First-principles data

PET-MAD-S 1.6 (machine-learned potential) predicts that ordered Cd₀.₅Hg₀.₂₅Zn₀.₂₅Te (#8) has a VRH shear modulus G of 14.87 GPa, a polycrystalline Young's modulus (Hill) of 39.72 GPa, a νH of 0.336, a vL (polycrystal) of 3.113 km/s, an aggregate shear-wave velocity VS of 1.548 km/s and a Debye temperature (elastic) of 160.4 K.
PET-OMAD-S (machine-learned potential) predicts that the Ir-Cu compound Ir₅Cu (#123) has a VRH shear modulus G of 193.4 GPa, a polycrystalline Young's modulus (Hill) of 479.2 GPa, an elastic tensor component C11 of 633.1 GPa, an elastic tensor component C12 of 148.9 GPa, an elastic tensor component C13 of 193.7 GPa and an elastic tensor component C33 of 439.9 GPa.